## bare Ir(111), Cl atom (bonded to Si, and to Ir of the surface) of intact adsorbed SiMe3Cl, coverage 0.98 per nm²
PBEsol ΔSCF on r2SCAN+rVV10 geometries results
remark: its lab check passed, but had no case like this; at best metastable, as a reacted form is lower
Cl 2p3/2 core-level binding energy (CLBE, Fermi-level reference, aligned to one measured peak): 199.21 eV

## the reaction WO2F* → WO2* + F* on W(110)
harmonic transition-state theory on RPBE//rev-vdW-DF2 results
lg(k_fwd/s⁻¹) at 200 °C: -2.0
lg(k_fwd/s⁻¹) at 300 °C: 0.5
lg(k_fwd/s⁻¹) at 400 °C: 2.3
log10 of the backward rate constant in site⁻¹ s⁻¹ at 300 °C and unit coverages: 2.1

## Al substituting for Ni at the coincidence interface of NiAl(110) with bcc Ta(110), one antisite atom per 0.70 nm², matched at 2:3 surface cells, rotated by 0°, Ta strained by 0.1% and 0.1%
r²SCAN results
remark: not checked against measurements; an idealized interface, with no sites tried inside the Ta; the conductor would break within itself first
free-surface segregation energy of an antisite atom from a substitutional site in bulk NiAl to the NiAl fracture surface (negative if bound): -1.19 eV

## low quartz (SiO2), B–Sn defect pair (B_{Si}–Sn_{Si}), charge 0, spin 1/2, about C1 symmetry, nucleus: B with 4 O at 1.40 to 1.50 Å, part of the defect, 1.5 Å from the atom with the most spin
PBEsol on HSE06 geometries results
a_iso(¹¹B): -14.6 MHz
¹¹B anisotropic hyperfine constant b (A∥ = a + 2b): -2.33 MHz
nuclear quadrupole coupling constant of ¹¹B: 1.04 MHz
site spin magnetisation (Voronoi-cell integration): -0.011 electrons